| Crystal | Symmetry | Functional | Formation enthalpy [eV atom⁻¹] |
|---|---|---|---|
| C16MgTa8Zr7 | P-1, #2 | r²SCAN | -0.81 |